CsCuCdSeS (#12) | r2SCAN+rVV10 (remark: doubtful: the cell and its end members may not have kept one structure) | mixing enthalpy with respect to Cmme CsCuCdSe₂ and Cmme CsCuCdS₂ 3.516 meV per atom